Q: What does LAK on r²SCAN geometries give for an O atom (bonded to 2 In, 1 Ga and 1 Zn; 3.15 Å from the defect) at an O vacancy holding one H (charge -1; as H on metal; the missing O was bonded to 1 In, 1 Ga and 1 Zn; nearest metals Ga at 1.7 Å, In at 2.1 Å, Zn at 2.5 Å, Ga at 2.9 Å and Ga at 3.1 Å) in amorphous multicomponent oxide with In, Ga and Zn cations in a mole ratio of 1:2:1 (remark: such values missed their lab check; a learned potential made the glass; it may ionize in a larger cell; metals trap two of the electrons, and in HSE06 such forms are almost never as stable as charge +1)?
A: The ¹⁷O quadrupolar coupling constant C_Q is -2.15 MHz.

Q: What does r2SCAN meta-GGA give for an O atom (bonded to 2 Ga and 1 Zn; 2.35 Å from the defect) at an O vacancy holding two H (charge +2; as one H on metal and a hydroxyl; the missing O was bonded to 2 In and 1 Ga; nearest metals Ga at 1.8 Å, In at 2.3 Å, In at 2.4 Å, Ga at 3.2 Å and In at 3.4 Å) in low-density a-InGaZnO4 (ρ = 5.24 g/cm³) (remark: such values missed their lab check; a learned potential made the glass)?
A: The ¹⁷O quadrupolar coupling constant C_Q is 5.08 MHz and the EFG asymmetry parameter η is 0.70.

Q: What does LAK on r²SCAN geometries give for an O atom (bonded to 3 Ga at 1.86 to 1.94 Å) in non-crystalline Ga2O3 (melt-quench model no. 1, without defects) (remark: such values missed their lab check; a learned potential made the glass)?
A: The ¹⁷O quadrupolar coupling constant C_Q is 5.62 MHz.

Q: What does LAK on r²SCAN geometries give for an O atom (bonded to 1 In, 1 Ga and 1 Zn at 1.81 to 2.13 Å) in amorphous In-Ga-Zn oxide (In:Ga:Zn = 1:1:2) (defect-free, quenched sample 2) (remark: such values missed their lab check; a learned potential made the glass)?
A: The ¹⁷O quadrupolar coupling constant C_Q is 3.86 MHz.

Q: What does r2SCAN meta-GGA give for an O atom (bonded to 3 In and 1 Ga at 1.93 to 2.30 Å) in amorphous In-Ga-Zn oxide (In:Ga:Zn = 2:2:1) (defect-free, quenched sample 1) (remark: such values missed their lab check; a learned potential made the glass)?
A: The ¹⁷O quadrupolar coupling constant C_Q is -3.24 MHz and the EFG asymmetry parameter η is 0.76.

Task: estimate the HSE06 on r²SCAN geometries result for an O atom (bonded to 1 In and 2 Zn; to 1 In and 3 Zn without the defect; 3.54 Å from the defect) at interstitial H (charge -1; as a hydroxyl; nearest metals Zn at 2.4 Å, Zn at 2.5 Å, Zn at 2.6 Å, Zn at 2.6 Å and Zn at 2.7 Å) in a-In-Zn-O (cation ratio In:Zn = 1:3) (remark: such values missed their lab check; a learned potential made the glass; it may ionize in a larger cell; metals trap two of the electrons, and in HSE06 such forms are almost never as stable as charge +1).
Answer: ¹⁷O quadrupolar coupling constant C_Q 2.36 MHz

Q: What does HSE06 on r²SCAN geometries give for an O atom (bonded to 2 In and 2 Zn; 3.00 Å from the defect) at an O vacancy (charge 0; the missing O was bonded to 4 Zn; nearest metals Zn at 1.7 Å, Zn at 1.8 Å, Zn at 2.0 Å, Zn at 2.1 Å and Zn at 2.8 Å) in amorphous multicomponent oxide with In, Ga and Zn cations in a mole ratio of 1:1:4 (remark: such values missed their lab check; a learned potential made the glass)?
A: The ¹⁷O quadrupolar coupling constant C_Q is 3.27 MHz.

Q: What does LAK on r²SCAN geometries give for an O atom (bonded to 1 In and 2 Ga; 3.74 Å from the defect) (the lower in coupling of 2 such) at interstitial H (charge +1; as a hydroxyl; nearest metals Ga at 2.3 Å, Ga at 2.3 Å, Ga at 2.5 Å, Ga at 2.9 Å and In at 3.2 Å) in a-In-Ga-O (cation ratio In:Ga = 1:1) (remark: such values missed their lab check; a learned potential made the glass)?
A: The ¹⁷O quadrupolar coupling constant C_Q is 5.06 MHz.

Task: estimate the LAK on r²SCAN geometries result for an O atom (bonded to 3 In; 3.07 Å from the defect) (the lower in coupling of 2 such) at an O vacancy holding one H (charge +1; as H on metal; the missing O was bonded to 4 In; nearest metals In at 1.9 Å, In at 2.2 Å, In at 2.3 Å, In at 2.5 Å and In at 3.7 Å) in non-crystalline In2O3 (remark: such values missed their lab check; a learned potential made the glass).
Answer: ¹⁷O quadrupolar coupling constant C_Q 3.43 MHz

Task: estimate the LAK on r²SCAN geometries result for an O atom (bonded to 2 Ga and 1 Zn; 3.69 Å from the defect) at an O vacancy (charge 0; the missing O was bonded to 2 Ga and 1 Zn; nearest metals Ga at 1.6 Å, Ga at 1.8 Å, Zn at 2.5 Å, Ga at 3.0 Å and Ga at 3.3 Å) in amorphous Ga-Zn oxide (Ga:Zn = 5:1) (remark: such values missed their lab check; a learned potential made the glass).
Answer: ¹⁷O quadrupolar coupling constant C_Q 5.00 MHz

Task: estimate the r2SCAN meta-GGA result for an O atom (bonded to 1 In and 2 Ga; 3.88 Å from the defect) at interstitial H (charge -1; as a hydroxyl; nearest metals Ga at 2.5 Å, In at 2.6 Å, Ga at 2.7 Å, Ga at 3.0 Å and Ga at 3.1 Å) in a-In-Ga-O (cation ratio In:Ga = 1:5) (remark: such values missed their lab check; a learned potential made the glass; metals trap two of the electrons, and in HSE06 such forms are almost never as stable as charge +1).
Answer: ¹⁷O quadrupolar coupling constant C_Q 6.23 MHz and EFG asymmetry parameter η 0.03

Q: What does HSE06 on r²SCAN geometries give for an O atom (bonded to 1 Ga and 3 Zn; 3.66 Å from the defect) at interstitial H (charge -1; as H on metal; nearest metals Zn at 1.6 Å, Zn at 1.6 Å, Zn at 2.6 Å, Zn at 2.8 Å and Zn at 3.5 Å) in a-Ga-Zn-O (cation ratio Ga:Zn = 1:2) (remark: such values missed their lab check; a learned potential made the glass; usually not the lowest form at this charge; includes a lasting rearrangement of the glass)?
A: The ¹⁷O quadrupolar coupling constant C_Q is -2.01 MHz.